Compound & Space group & Case & Method & Remark & Result & experiment \\
\hline
Ca₂RhNi₃Sb₄ & P4̄m2, #115 & V_Sb× (site 3 of 3), supercell of 30 atoms & HSE12 & - & DOS near EF (about ±0.4 eV) 0.373 states/eV per atom & - \\
Ta₆CrAlC₄ & P6̄m2, #187 & Al_Ta× (site 1 of 3), 48-atom supercell, elemental reference states & r2SCAN meta-GGA & - & formation energy E_f 1.97 eV & - \\
K₂P₃ & Fddd, #70 & V_P× (site 1 of 2), supercell of 40 atoms & evGW0@r2SCAN & - & theoretical E_gap (HOMO-LUMO) 1.622 eV & - \\
ordered InP₀.₆Sb₀.₄ & C2, #5 & V_P× (site 2 of 2), supercell of 40 atoms & HSE06 hybrid DFT & - & theoretical largest energy gap near the Fermi level 0.386 eV; theoretical E_gap (HOMO-LUMO) 0.000 eV & - \\
Nb₂BGe & P6₃/mmc, #194 & - & rMS-RPBEl & doubtful & DOS near EF (about ±0.4 eV) 0.458 states/eV per atom & - \\
Hf₂Pt₉Ga & P4/mmm, #123 & V_Pt× (site 2 of 4), 24-atom supercell, elemental reference states & HSE06 hybrid DFT & doubtful: it includes the strain energy of another functional's geometry & formation energy E_f 2.34 eV & - \\
wurtzite zinc telluride & P6₃mc, #186 & Au_Zn, 1 out of 18 & PET-OMAD-S (machine-learned potential) & - & energy of substitution 1.24 eV & - \\
(101)-oriented Mn₂FeB₂ surface & P4/mbm, #127 & 7.7 Å thick layer & r2SCAN meta-GGA & doubtful & surface formation energy 3.01 J m⁻² & - \\
VPt₄Pd₂ & C2/m, #12 & Pd_Pt× (next to 4 Pd, 6 Pt and 2 V), 28-atom supercell, elemental reference states & GGA-PBEsol & - & formation energy E_f 0.11 eV & - \\
(010)-oriented Ba₆PtS₅ surface & C2/m, #12 & 6.7 Å thick layer & r2SCAN meta-GGA & - & surface formation energy 0.81 J m⁻² & - \\
Sr₂TiMnSe₆ & P3̄m1, #164 & - & GGA-PBEsol & - & DOS near EF (about ±0.4 eV) 0.419 states/eV per atom; spin polarisation of the electronic states near the Fermi level 4.60 %; largest on-site spin moment 2.672 μ_B; magnetocrystalline anisotropy per atom (positive favours an easy axis over an easy plane) 0.029 meV per atom; uniaxial magnetocrystalline anisotropy constant Ku (positive for easy axis) 0.199 MJ/m³; mL (most magnetic element) 0.039 μ_B & - \\
Pt & Fm-3m & - & GGA-PBEsol & - & DOS near EF (about ±0.4 eV) 1.508 states/eV per atom & - \\
TaCrB4 & P6/mmm & - & r2SCAN meta-GGA & - & DOS near EF (about ±0.2 eV) 0.229 states/eV per atom; spin polarisation of the electronic states near the Fermi level 16.39 %; largest on-site spin moment 2.363 μ_B & - \\
Zr₂InN & - & (11-20) film, about 10 Å thick, orientation given in the ordered crystal's axes, with gallium in place of the outermost indium & GGA-PBEsol & - & vacuum work function 3.24 eV & - \\
Ta₃RhPt₂ & P4/mmm, #123 & - & MS0 & - & average volume per atom 15.6 A^3/atom & - \\
caesium hexachloroniobate(V) & R3̄m, #166 & Ti_Nb, 1 out of 4 & PBE0 & - & theoretical largest energy gap near the Fermi level 2.640 eV; theoretical E_gap (HOMO-LUMO) 1.126 eV; total spin moment ms of the cell 1 μ_B; largest on-site spin moment 0.130 μ_B & - \\
(110)-oriented L21 NbNi₂Sn surface & - & 13.0 Å thick layer & HSE06 hybrid DFT & - & DOS near EF (about ±0.2 eV) 0.401 states/eV per atom & - \\
LaNiSiN & P4/nmm, #129 & - & GGA-PBEsol & - & formation energy per atom -1.17 eV per atom & - \\
L12 AuCu₃ & Pm3̄m, #221 & Cr_Au, 1 out of 8 & GGA-PBEsol & - & unit cell dimension a 3.705 Å; ⟨dNN⟩ (dopant site, 12-fold coordination) 2.583 Å; relative change in volume per atom -0.776 % & - \\
cubic perovskite strontium ferrate(IV) & Pm3̄m, #221 & - & GGA-PBEsol & - & unit cell dimension a 3.783 Å & a = 3.869 Å (perovskite, cubic or pseudocubic cell) \\
PtNi₃B₂ & Fmm2, #42 & - & PET-OMat-S (machine-learned potential) & - & average volume per atom 9.7 A^3/atom & - \\
Pd₈Cu & I4/mmm, #139 & - & DFT-LDA & - & theoretical Eg 0.00 eV & - \\
TiNbTe & P4/nmm, #129 & - & PBEsol+DMFT & - & long-time d-shell moment in the paramagnet (maximum over sites) 0.150 μ_B; max. instantaneous d moment 1.749 μ_B; mass enhancement factor 1.158 & - \\
NaSeAsS & Cc, #9 & S_Se×, supercell of 32 atoms & HSE06 hybrid DFT & - & average outward displacement of the defect's nearest neighbors -0.059 Å; maximum displacement of a host atom from its unrelaxed position 0.090 Å & - \\
Ag₆Al₅ & Cm, #8 & V_Al× (next to 4 Ag and 8 Al), supercell of 33 atoms & HSE06 hybrid DFT & - & DOS near EF (about ±0.4 eV) 0.263 states/eV per atom & - \\
(100)-oriented SrMnPdAs₂ surface & I4̄m2, #119 & 6.2 Å thick layer & r2SCAN meta-GGA & - & DOS near EF (about ±0.2 eV) 0.384 states/eV per atom; spin polarisation of the electronic states near the Fermi level 13.53 %; largest on-site spin moment 3.956 μ_B & - \\
silver iron oxide & - & (001) film, about 10 Å thick, orientation given in the ordered crystal's axes, with sodium in place of the outermost silver & r2SCAN meta-GGA & doubtful & vacuum work function 3.08 eV & - \\
Sn4S5 & I4/m & (001) surface, 11.1 Å film & HSE06 hybrid DFT & - & vacuum work function 4.67 eV & - \\
TaW₃S₇Te & P1, #1 & Cl_S (site 3 of 7), 1 out of 14 & mBEEF & doubtful: it includes the strain energy of another functional's geometry & energy of substitution -0.19 eV & - \\
K3V5O14 & P31m & N substituting for O (site 1 of 4), 1 in 28 & DFT-LDA & - & total spin moment ms of the cell 1 μ_B; largest on-site spin moment 0.860 μ_B & - \\
rubidium hexaiodostannate(IV) & P2₁/c, #14 & - & GGA-PBEsol & - & electron effective mass m* 0.43 m_e & - \\
SrPtGe & P213 & (001) surface, 6.6 Å film & GGA-PBEsol & - & vacuum work function 3.44 eV & - \\